DFT results

BEEF-vdW predicts that substitutional Ag on the Al site in delafossite CuAlO$_{2}$ in R-3m (1 in 16) (remark: doubtful: it includes the strain energy of another functional's geometry) has a substitution energy of 8.70 eV.
r2SCAN+SOC predicts that the (11-20) surface of VWTaC3 in P3m1 (9.2 Å film) has a density of states within about 0.2 eV of the Fermi level of 0.384 states/eV per atom.
r²SCAN gives As substituting for S (site 2 of 3) in Cd4S3Te in R3m (1 in 12) a substitution energy of 2.05 eV.
SOGGA11 predicts that YRhGe in Pnma has a density of states within about 0.4 eV of the Fermi level of 0.508 states/eV per atom.
HSE gives the AcHO$_{2}$ (010) surface in P2$_{1}$/m (12.2 Å film) a distance between the film's outermost nuclei of 11.30 Å and a shortest distance between two atoms of 0.957 Å.
r²SCAN predicts that the PdS (11-20) surface in P6$_{3}$/mmc (10.8 Å film) (remark: doubtful: it includes the strain energy of another functional's geometry) has a surface energy of 0.55 J/m2.
LDA gives substitutional H on the O site in Bi$_{2}$O$_{2}$Te in I4/mmm (25% H) (remark: doubtful: the average over energy may be far from the value at the Fermi level itself, and can even change the other way) a density of states within about 0.4 eV of the Fermi level of 0.337 states/eV per atom.
SevenNet-l3i5 (machine-learned potential) predicts that Pd2Ni6N in Fm-3m has a formation energy of 0.00 eV/atom.
r²SCAN predicts that the RbCaCO$_{3}$F (11-20) surface in P-6m2 (10.2 Å film) has a calculated smallest direct gap of 4.666 eV.
When undoped MgGeP2 (sphalerite, F-43m) is measured, the band gap is 2.0 eV. HISS+SOC predicts that substitutional Pb on the Ge site in chalcopyrite MgGeP$_{2}$ (25% Pb) has a calculated widest gap near the Fermi level of 2.189 eV and a calculated gap between filled and empty levels of 2.189 eV.
r²SCAN predicts that substitutional Cd on the Zn site (site 1 of 5) in IrZn$_{15}$ in P-6m2 (1 in 45) has a lattice constant a of 5.489 Å, a lattice constant c of 8.625 Å, a mean distance from the doped site to its 12 nearest neighbours of 2.781 Å and a change in volume per atom of 1.099 %.
r²SCAN gives YSc$_{4}$AlN$_{6}$ in C2/m a shortest distance between two atoms of 2.165 Å.
r²SCAN gives I substituting for Te (3-fold site) in Mo3Te4 in R-3 (1 in 16) a lattice constant a of 10.46 Å, a lattice constant c of 11.78 Å, a mean distance from the doped site to its 3 nearest neighbours of 2.794 Å and a change in volume per atom of 0.228 %.
LDA predicts that substitutional S on the O site (site 7 of 9) in triclinic La$_{2}$W$_{2}$O$_{9}$ (1 in 18) (remark: doubtful: it includes the strain energy of another functional's geometry) has a substitution energy of 4.42 eV.
HSE gives a thin (101)-oriented layer of FeAu$_{4}$ (about 8 Å thick ({551} on the underlying cubic axes), with Ag for the outermost Au) a density of states within about 0.2 eV of the Fermi level of 0.281 states/eV per atom, a spin polarisation near the Fermi level of -14.02 % and a largest spin moment on one atom of 3.416 μB.
SCAN+rVV10 gives a 2D form of CoAlCl$_{6}$ an electron affinity of 5.43 eV.